Simulation summary

Task: estimate the HSE06 hybrid DFT result for substitutional W on the Cu site (W_{Cu}) in Cu2O [Pn-3m, #224].
Answer: lowest stable charge state q -1 e

Q: What does HSE06 hybrid DFT give for substitutional Fe on the Ba site (Fe_{Ba}) in rhombohedral BaO3Ti [R3m, #160] (remark: the carriers may be the host's own; a charge may not be stable; a further charge may be stable; this method missed its lab check)?
A: The lowest stable charge state q is -2 e.

Task: estimate the HSE06 hybrid DFT result for substitutional Sb on the Ta site (Sb_{Ta}) in ferroelectric LiO3Ta (remark: a further charge may be stable).
Answer: lowest stable charge state q -2 e

Task: estimate the DD-RSH-CAM result for interstitial Mo in trigonal Te [P3121] (remark: a lower state may be missing; this method missed its lab check).
Answer: lowest stable charge state q 0.00 e

Task: estimate the HSE06 hybrid DFT result for substitutional Li on the Ca site (Li_{Ca}) in alpha-CaF2 (remark: a further charge may be stable; not checked against measurements).
Answer: lowest stable charge state q -1 e

Q: What does HSE06 hybrid DFT give for substitutional P on the Zr site (P_{Zr}) in zircon (O4SiZr) (remark: a charge may not be stable; the carriers may be the host's own; this method missed its lab check)?
A: The lowest stable charge state q is -3 e.

Task: estimate the DD-RSH-CAM result for interstitial As in Al7BN8 [Cm] (an ordered alloy) (remark: a lower state may be missing; a further charge may be stable; the carriers may be the host's own; a charge may not be stable; this method missed its lab check).
Answer: lowest stable charge state q -3 e

Q: What does HSE06 hybrid DFT give for W on B's site in h-BN [P63/mmc] (remark: a charge may not be stable)?
A: The lowest stable charge state q is -2 e.

Task: estimate the HSE06 hybrid DFT result for substitutional Cr on the Al site (Cr_{Al}) in AlSb (remark: this method missed its lab check).
Answer: lowest stable charge state q -2 e

Task: estimate the HSE06 hybrid DFT result for Ru on Mo's site in 2H-MoTe2 [P63/mmc] (remark: a lower state may be missing).
Answer: lowest stable charge state q -1 e

Task: estimate the HSE06 hybrid DFT result for interstitial Al (Al_{i}) in Si (remark: a further charge may be stable; a lower state may be missing; this method missed its lab check).
Answer: lowest stable charge state q 0.00 e

Q: What does DD-RSH-CAM give for substitutional Hf on the Si site (Hf_{Si}) in zinc blende Ge0.5Si0.5 [F-43m, #216] (remark: a further charge may be stable)?
A: The lowest stable charge state q is 0.00 e.

Q: What does DD-RSH-CAM give for substitutional Ru on the Al site (Ru_{Al}) in corundum (Al2O3)?
A: The lowest stable charge state q is -5 e.

Q: What does HSE06 hybrid DFT give for substitutional Ca on the Hf site (Ca_{Hf}) in monoclinic HfO2 [P21/c, #14]?
A: The lowest stable charge state q is -2 e.

Q: What does HSE06 hybrid DFT give for interstitial Mo (Mo_{i}) in AlN (remark: a lower state may be missing; a further charge may be stable; this method missed its lab check)?
A: The lowest stable charge state q is 0.00 e.

Task: estimate the DD-RSH-CAM result for substitutional B on the Sb site (B_{Sb}) in orthorhombic Sb2Se3 [Pnma, #62] (substitutional on Wyckoff letter c (multiplicity 4), selenium coordination number 6, mean neighbour distance 2.95 Å) (remark: a further charge may be stable; a charge may not be stable; a lower state may be missing).
Answer: lowest stable charge state q -2 e

Q: What does r2SCAN+rVV10 with HSE06 band edges give for Ge on Mo's site in 2H-MoSe2 [P63/mmc]?
A: The lowest stable charge state q is -2 e.

Task: estimate the HSE06 hybrid DFT result for substitutional Mn on the Ga site (Mn_{Ga}) in β-Ga2O3 (4i Wyckoff site, 6 O neighbours, mean distance 2.00 Å) (remark: this method missed its lab check).
Answer: lowest stable charge state q -1 e

Q: What does HSE06 hybrid DFT give for substitutional As on the N site (As_{N}) in N2OSi2 [Cmc21, #36] (remark: a charge may not be stable; a further charge may be stable)?
A: The lowest stable charge state q is -2 e.

Task: estimate the r2SCAN with HSE06 band edges result for substitutional Au on the Al site (Au_{Al}) in ordered In0.125Al0.875N [Cm, #8] (ordered compound, not a random alloy, Wyckoff site 4b, 4 × N at d_avg = 1.90 Å).
Answer: lowest stable charge state q -2 e

Task: estimate the HSE06 hybrid DFT result for substitutional F on the S site (F_{S}) in 2H-MoS2 (remark: a charge may not be stable; this method missed its lab check).
Answer: lowest stable charge state q -1 e

Q: What does HSE06 hybrid DFT give for interstitial N in wurtzite CdSe [P63mc] (remark: a lower state may be missing; a charge may not be stable; this method missed its lab check)?
A: The lowest stable charge state q is -1 e.

Task: estimate the DD-RSH-CAM result for interstitial Ar (Ar_{i}) in hexagonal La2O3 [P-3m1, #164] (remark: the carriers may be the host's own; a lower state may be missing; a further charge may be stable; this method missed its lab check).
Answer: lowest stable charge state q 0.00 e

Q: What does DD-RSH-CAM give for interstitial F in HfZrO4 [P21] (an ordered alloy) (remark: a lower state may be missing; this method missed its lab check)?
A: The lowest stable charge state q is -1 e.